ScF3(100) slab at its fivefold-coordinated site, ligand transfer F* + GeCl4 → Cl* + GeFCl3, which hands Cl to a top Sc atom (originally bonded to 5 F), in-plane supercell area: 1.62 nm2 by rev-vdW-DF2//r²SCAN+rVV10 (remark: r2SCAN+rVV10 missed its lab check on barriers) -> activation barrier (from the adsorbed state) 0.42 eV, transition-state energy (relative to the separated reactants) -0.03 eV, reverse barrier (from the adsorbed products) 0.19 eV, overall barrier (largest rise from any state to a later one, desorption included) 0.70 eV
Mo(110)-(2×1) with 0.5 ML of O in threefold hollow sites, C atom (in C3H3N2; bonded to H, C and N; one of 2 alike) of reacted imidazole (split into C3H3N2 (on Mo) and H (on Mo)), at a coverage of 0.89/nm² by RPBE ΔSCF on r²SCAN+rVV10 geometries (remark: not checked against measurements; other products may be lower) -> core-level C 1s binding-energy shift (relative to C bonded to H, C and N in gaseous imidazole, a mean over 2 such atoms, after adding the adsorbate-free surface's work function) -0.93 eV
bare Ta(110), reaction SiH3(NiPr2) → SiH3* + NiPr2* (dissociative adsorption), 1.23 nm² cell by r²SCAN+rVV10 -> Si-N distance at the transition state (a bond that the reaction breaks) 2.41 Å, lower bound on the transition state's imaginary frequency 120 cm-1
single Si vacancy in the near-interface region of HfSiO4 on (001)-oriented Si, in Si, 1.8 Å from interface 1 (upper Si(001) face in contact with HfSiO4), site coordinated by 4 Si by hybrid DFT (HSE06) (remark: one site in one model; the defect moves or rebonds away from this site; its rebonding leaves an atom further out short of a bond; this method missed its lab check) -> isotropic Si-29 hyperfine coupling of the atom with the most spin (charge state -1) -230.9 MHz
the reaction (CH3)3CNH2* → CH3C(CH2)(CH3)NH2* + H* on Ru(0001) precovered with 2.0 CH2CHCHCH2 per nm², 1.02 nm² cell by harmonic transition-state theory on rev-vdW-DF2 (remark: this method missed its lab check on clean surfaces' barriers; any barrier to entering the layer is left out; may be too fast, as any rise to the separated fragments isn't counted) -> log10 of the reaction probability per collision from the gas (300 °C, if the layer doesn't block it) -1.3
α-quartz SiO2 (P3221), N on O's site next to interstitial Na, charge +1, spin 1/2, about C1 symmetry, nucleus: Si with 3 O at 1.59 to 1.63 Å and 1 N at 1.72 Å, 1.72 Å from the atom with the most spin by PBEsol on HSE06 geometries -> net spin on the atom (in its Voronoi cell) 0.005 electrons
free-standing rutile (P42/mnm) GeO2(110) slab with 4 cation layers, 2×1 lateral supercell (A = 36 Å²), top and bottom surfaces each carrying 4 HF by r²SCAN+rVV10 (remark: not checked against measurements; some molecules are loosely bound and turn easily; sensitive to the arrangement of H; the k-mesh can miss a band edge) -> ionisation energy (mean of both faces) 8.63 eV, electron affinity (mean of both faces) 5.68 eV, calculated band gap (counting any surface states) 2.95 eV
amorphous ternary oxide containing indium and zinc in a mole ratio of 1 to 2, O atom (neighbours Zn at 1.98 Å (which has 4 O), Zn at 2.10 Å (4 O), In at 2.11 Å (5 O), In at 2.15 Å (5 O)), melt-quench model no. 6, without defects, 1 eV smearing, energy calibration from the experimental ZnO peak position by r²SCAN with a full core hole (remark: not checked against measurements; a learned potential made the glass) -> peak cross-section of the O K-edge absorption (1st of 2 peaks) 1.04 Mb, peak cross-section of the O K-edge absorption (2nd of 2 peaks) 0.73 Mb
amorphous ternary oxide containing indium and zinc in a mole ratio of 5 to 1, In atom (with a share of the trapped electrons; neighbours O at 2.05, 2.06 and 2.19 Å; nearest metal In at 2.82 Å; 2.88 Å from the defect) at an O vacancy holding one H (charge -1; as H on metal; the missing O was bonded to 3 In; nearest metals In at 1.7 Å, In at 2.0 Å, In at 2.3 Å, In at 2.9 Å and Zn at 3.4 Å) by LAK on r²SCAN geometries (remark: such values missed their lab check, which had only other elements; a learned potential made the glass; the structure isn't a minimum in HSE06; it may ionize in a larger cell; metals trap two of the electrons, and in HSE06 such forms are almost never as stable as charge +1; the sign means little, as η is near 1) -> quadrupole coupling C_Q of ¹¹⁵In 304 MHz, field-gradient asymmetry η 0.99
Cl_O in low-density a-InGaZnO4 (5.53 g/cm³) by DFT (r2SCAN) (remark: a learned potential made the glass; not checked against measurements; a lower hop is often missed; one hop doesn't show how mobile it is; the sites that gave a value needn't be typical) -> standard deviation over sites of the lowest single-hop barrier (charge +1, Cl moves to another place) 0.40 eV
the reaction TiF4* + SiCl3* → TiF3* + SiCl3F* on Si/Ti-terminated Ti5Si3(0001) by RPBE//rev-vdW-DF2 (remark: this method puts whole depositions too far uphill; the program warned about an electronic state) -> reaction energy (each species adsorbed separately) 0.39 eV
the reaction NH3* + Br* → NH2* + HBr* on Sc/Si-terminated ScSi(010) (axes c < a < b) by rev-vdW-DF2 (remark: not checked against measurements) -> reaction energy (each species adsorbed separately) 1.84 eV
reaction 5 Mo((CH3)3CN)2(N(CH3)2)2(g) + 3 SiH4(g) → Mo5Si3(s) + 10 CH3C(CH2)CH3(g) + 20 HCN(g) + 31 H2(g) by optB88-vdW//rev-vdW-DF2 (remark: this method missed its lab check, putting depositions too far uphill) -> electronic reaction energy 41.00 eV, reaction free energy with each gas at 1 bar (200 °C) -2.14 eV, reaction free energy with each gas at 1 bar (300 °C) -9.57 eV, reaction free energy with each gas at 1 bar (400 °C) -17.05 eV
bare Ge(100), with buckled dimers (p(2×2)), C atom (in C4H10AlO; bonded to 3 H and Al) of the adsorbed product of the step AlMe2(OiPr) → AlMe(OiPr)* + Me*, coverage 0.78 per nm² by r²SCAN+rVV10 (remark: the product may have lower forms) -> shortest bond length C-H 1.09 Å, longest bond length C-H 1.10 Å, bond length C-Al 1.94 Å, height above the adsorbate-free surface's top heavy atom 1.6 Å
amorphous ternary oxide containing gallium and zinc in a mole ratio of 1 to 5, O atom (bonded to 1 Ga and 3 Zn; 2.85 Å from the defect) at interstitial H (charge -1; as H on metal; nearest metals Zn at 1.6 Å, Ga at 2.6 Å, Zn at 2.7 Å, Zn at 3.0 Å and Ga at 3.0 Å) by DFT (r2SCAN) (remark: not checked against measurements; a learned potential made the glass; usually not the lowest form at this charge; includes a lasting rearrangement of the glass; without the cell's charged background, about 0.2 eV higher per unit of positive charge; with the core hole its sign may differ) -> initial-state O 1s binding-energy shift (relative to its element's mean in the defect-free film) 0.25 eV, initial-state O 1s binding-energy shift (relative to the same atom without the defect) 0.11 eV
tetragonal SrTiO3 (I4/mcm), Mo on Ti's site, charge 0, spin 1, about C4h symmetry, nucleus: Ti with 6 O at 1.93 to 2.00 Å, 3.93 Å from the atom with the most spin, mean of 4 alike by DD-PBE0 on HSE06 geometries (remark: not checked against measurements; some of the distortion may be the host's own) -> quadrupole coupling eQVzz/h of ⁴⁷Ti 4.76 MHz